DFT results

| Formula | Space group | Method | Result |
|---|---|---|---|
| CsCaCl₃ (cesium calcium chloride) | R3̄m | r²SCAN+rVV10 | ΔEf -2.65 eV per atom |
| RhH₂ (rhodium dihydride) | P6₃mc | DFT (r2SCAN) | net magnetic moment μ 0.00 μ_B/atom |